Simulation summary

| crystal | space group | functional | result |
|---|---|---|---|
| tetragonal Rb₂ReBr₂Cl₄ | I4/mmm | r2SCAN+rVV10 | electron mass (in the ab plane) 1.8 m_e; electron mass (along c) 47 m_e |
| RbNi(SeO4)2 | R-3 | r2SCAN+U | electron mass (in the ab plane) 4.9 m_e; electron mass (along c) 43 m_e |
| orthorhombic Dy₂SnS₅ | Pbam | r2SCAN meta-GGA | electron mass (along c) 0.20 m_e; electron mass (along b) 0.23 m_e; electron mass (along a) 0.55 m_e |
| hexagonal LiCe₃SiS₇ | P6₃ | r2SCAN meta-GGA | electron mass (in the ab plane) 38 m_e; electron mass (along c) 20 m_e |
| Li3ScP2 | P-3m1 | r2SCAN meta-GGA | electron mass (in the ab plane) 0.40 m_e; electron mass (along c) 0.50 m_e |
| monoclinic RbDy(CO₃)₂ | C2/c | r2SCAN meta-GGA | electron mass (at 4° from the normal to the bc plane) 0.95 m_e; electron mass (along b) 1.1 m_e; electron mass (at 4° from c) 2.3 m_e |
| Zr3PoCl7 | P1 | r2SCAN+rVV10 | electron mass (at 14° from the normal to the ac plane) 2.3 m_e; electron mass (at 14° from c) 3.4 m_e |
| monoclinic RbLiScF₅ | C2/c | r2SCAN meta-GGA | electron mass (along c) 1.7 m_e |
| trigonal BaCaCdBr₆ | P3̄1c | r2SCAN+rVV10 | electron mass (in the ab plane) 0.53 m_e; electron mass (along c) 0.67 m_e |
| orthorhombic V₂O₅ | Pnma | r2SCAN+rVV10 | electron mass (along b) 1.4 m_e; electron mass (along c) 16 m_e; electron mass (along a) 27 m_e |
| monoclinic Na₃Ca₂RhO₆ | C2/m | r2SCAN meta-GGA | electron mass (along a) 4.6 m_e |
| stibnite Sb2S3 | Pnma | r2SCAN+rVV10 | electron mass (along b) 0.18 m_e; electron mass (along c) 1.1 m_e; electron mass (along a) 6.2 m_e |